DFT results

- YTiCoNi (Pmc21), on the lattice of YScCoNi: PBE (remark: doubtful: the result may have an error that comes from the set-up or the analysis) average Ti-site bond length (7 nearest neighbors) 2.729 angstrom